LAK run on Co2Ni2AsP3 in Pmm2 (remark: doubtful: it includes the strain energy of another functional's geometry) finished: energy of mixing from CoNiAs2 and CoNiP2 in the Pmma structure = 10.79 meV/atom